DFT results

[ωB97M-V/SMD//B3LYP-D4] the intermediate in the aqueous oxidation of the Si-Sb bond of SiF3-SbH2 (a cluster model of antimony-doped silicon) by peracetic acid, 3 further explicit waters, etchant at 1 mol/L, multistep oxidation; at this point: adduct: Wiberg index of the scissile Si–Sb bond to the leaving group = 0.86, intrinsic atomic orbital (IAO) charge on the Si center = 1.64 e, charge of the departing Sb atom in the intrinsic atomic orbital basis = 0.11 e, Wiberg bond order of the new Si–O bond = 0.51